Computed values

crystal; symmetry; case; functional; remark; result
H-terminated Si(100)-(2×1) (one H per dimer atom); -; band of the bend of SiH bonded to three Si (8 modes per cell) at the reacting site after the step Si-H* + Ru(EtCp)(dmpd) → Si-Ru(EtCp)* + Hdmpd (dmpd = 2,4-dimethylpentadienyl), lateral cell size 1.2 nm²; rev-vdW-DF2; the product may have lower forms; mean harmonic wavenumber weighted by IR intensity 598 cm⁻¹
clean (111) surface of iridium; -; "band of the skeletal bend at CH bonded to two C and Pt (mixed with the skeletal bend at Pt bonded to eight C; bend of CH bonded to two C and Pt; one mode per cell) at the reacting site after the step Pt(MeCp)Me3 → C9H15Pt* + H* (Pt(MeCp)Me3 dissociates at a C-H bond of the ring's methyl), lateral cell size 1.0 nm²"; rev-vdW-DF2; "such values missed their lab check in r2SCAN+rVV10; the product may have lower forms"; harmonic wavenumber 794 cm⁻¹
α-cristobalite SiO2(101) with 4.9 single silanols per nm²; -; gain peak (mostly the bend of OH bonded to Hf and Si) in the infrared difference spectrum (after less before, reacting groups only, field normal to the surface, 20 cm-1 line width) of the step O-SiMe3* + HfCl4 → O-HfCl3* + SiMe3Cl (earlier: SiMe3(NMe2) binds at O-H and loses NMe2 as HNMe2), 1.6 nm² cell; r²SCAN+rVV10; "such values missed their lab check in r2SCAN+rVV10; the product may have lower forms"; harmonic wavenumber 1141 cm⁻¹
amorphous InGaZnO4 surface model (OH coverage = 6.9 nm⁻²); -; "band of the bend of OH bonded to two Zn (the higher in wavenumber of 2 such; one mode per cell) at the reacting site before the step O-H* + O-ZnEt* → (O)2Zn* + C2H6 (earlier: ZnEt2 binds at O-H and loses Et as C2H6), lateral cell size 1.2 nm²"; PBEsol; "such values missed their lab check in r2SCAN+rVV10; one small patch, and a learned potential made the glass"; harmonic wavenumber 763 cm⁻¹
ferroelectric orthorhombic hafnia; -; Sr substitutional on Hf adjacent to an interstitial H atom, charge -3, C1 symmetry, local vibrational mode: the highest of 3; r2SCAN; -; "harmonic wavenumber 1486 cm⁻¹; harmonic frequency with the defect's H replaced by D 1062 cm⁻¹"
β-Si3N4(0001) with 6.0 NH2 and 6.0 NH per nm²; -; "band of the free N-H stretch of hydrogen-bonded NH2 bonded to Hf and Si (the lower in wavenumber of 2 such; one mode per cell) at the reacting site before the step N-H* + N-Hf(NH2)3* → (N)2Hf(NH2)2* + NH3 (earlier: HfCl4 binds at N-H and loses Cl as HCl, then NH3 replaces the grafted group's Cl with NH2, releasing HCl (three times)), 1.5 nm² cell"; r²SCAN+rVV10; such values missed their lab check in r2SCAN+rVV10; "harmonic wavenumber 3475 cm⁻¹; harmonic wavenumber after deuteration (H → D) 2543 cm⁻¹"
zinc blende indium(III) phosphide; F-43m; Be substitutional on In adjacent to a Si substitutional on In, charge 0, Cs symmetry, local vibrational mode: the highest of 12 found about its light atoms; PBEsol at r²SCAN's lattice; "further local modes may be missing; the cell may be too small"; vibrational wavenumber in the harmonic approximation using a cell with 64 sites and a single k point 482 cm⁻¹
argutite (germania); -; N substitutional on O adjacent to an interstitial H atom, charge 0, Cs symmetry, local vibrational mode: the 2nd highest of 3, a bend or wag of H across its bond to N; PBEsol at r²SCAN's lattice; -; harmonic wavenumber 1307 cm⁻¹
zinc-blende GaAs; F-43m; Cu on Ga's site next to O on As's site, charge -1, C3v symmetry, local vibrational mode: the only one, 2-fold degenerate; PBEsol at r²SCAN's lattice; -; vibrational wavenumber in the harmonic approximation using a cell with 64 sites and a single k point 394 cm⁻¹
clean (111) surface of rhodium; -; band of the symmetric Si-C stretch of CH3 bonded to Si (one mode per cell) at the reacting site after the step SiMe3(NMe2) → SiMe3* + NMe2*, lateral cell size 1.0 nm²; rev-vdW-DF2; "such values missed their lab check in r2SCAN+rVV10; the product may have lower forms"; harmonic wavenumber 590 cm⁻¹
4H-silicon carbide; P63mc; P substitutional on Si adjacent to a vanadium substitutional on Si, 4H polytype, charge +1, C1 symmetry, local vibrational mode: the only one, mostly of atoms other than the defect's P, in a phonon gap; HSE06 at r²SCAN's lattice; its lab check passed, but had no case like this; harmonic wavenumber 688 cm⁻¹
wurtzite zinc(II) oxide; -; Al substitutional on Zn adjacent to a Li substitutional on Zn, charge 0, Cs symmetry, local vibrational mode: the 3rd highest of 10, mainly a stretch of O-Al; PBEsol at r²SCAN's lattice; its lab check passed, but had no case like this; harmonic wavenumber 644 cm⁻¹
α-aluminum oxide; -; C substitutional on Al adjacent to a Ge substitutional on Al, charge 0, C3 symmetry, local vibrational mode: the only one; PBEsol at r²SCAN's lattice; its lab check passed, but had no case like this; harmonic wavenumber 943 cm⁻¹
clean (0001) surface of ruthenium; -; band of the antisymmetric C-H stretch of CH3 bonded to Al (2 modes per cell) at the reacting site after the step AlMe2(OiPr) → AlMe(OiPr)* + Me*, lateral cell size 1.0 nm²; rev-vdW-DF2; "such values missed their lab check in r2SCAN+rVV10; the product may have lower forms"; mean harmonic wavenumber weighted by IR intensity 3008 cm⁻¹
wurtzite aluminum nitride; -; Ge substitutional on Al adjacent to a native N interstitial, charge -2, Cs symmetry, local vibrational mode: the 2nd highest of 2; r2SCAN; may lie within the host's longitudinal optical band; "harmonic wavenumber 951 cm⁻¹; harmonic wavenumber after ¹⁴N → ¹⁵N isotopic substitution at the defect N atom 939 cm⁻¹"
diamond-cubic germanium; -; P at a substitutional site adjacent to an interstitial O atom, at the measured lattice, charge +1, Cs symmetry, local vibrational mode: the highest of 4, shared by the defect's O and P; RPBE; -; vibrational wavenumber in the harmonic approximation using a cell with 64 sites and a single k point 920 cm⁻¹
clean Si0.5Ge0.5(001)-2×1; -; band of the Si-H stretch of SiH bonded to two Ge and Si (one mode per cell) at the reacting site after the step SiH3CH3(g) → SiH2CH3* + H* (at the two atoms of one dimer (bare Si and bare Si)), lateral cell size 2.5 nm²; r²SCAN+rVV10; the product may have lower forms; "harmonic wavenumber 2152 cm⁻¹; anharmonic wavenumber ν̃_anh (Morse approximation) 2072 cm⁻¹; harmonic wavenumber after deuteration (H → D) 1548 cm⁻¹"
clean (110) surface of molybdenum; -; "band of the in-plane vibration of H bonded to three Mo (mixed with the up-and-down vibration of H bonded to three Mo; 2 modes per cell) at the reacting site after the step OH* → O* + H* (earlier: OH is adsorbed alone), lateral cell size 1.1 nm²"; PBEsol; "such values missed their lab check in r2SCAN+rVV10; the product may have lower forms"; mean harmonic wavenumber weighted by IR intensity 823 cm⁻¹
α-gallium(III) nitride; -; Si substitutional on Ga adjacent to a native N interstitial, charge +1, Cs symmetry, local vibrational mode: the 3rd highest of 11, mainly a stretch of N-Si; RPBE at r²SCAN's lattice; -; harmonic wavenumber 826 cm⁻¹
hexagonal lanthana; -; Si substitutional on La adjacent to an interstitial H atom, charge -2, C1 symmetry, local vibrational mode: the 2nd highest of 5; HSE06 at r²SCAN's lattice; the structure may be metastable in r2SCAN; harmonic wavenumber 906 cm⁻¹
HfSiO4; I41/amd; B on Si's site next to La on Hf's site, charge -1, Cs symmetry, local vibrational mode: the 2nd highest of 2, mostly of atoms other than the defect's B, in a phonon gap; r2SCAN; "its lab check passed, but had no case like this; may lie within the host's longitudinal optical band"; "harmonic wavenumber 698 cm⁻¹; mode wavenumber in the harmonic approximation (defect B as B-10 rather than B-11) 701 cm⁻¹"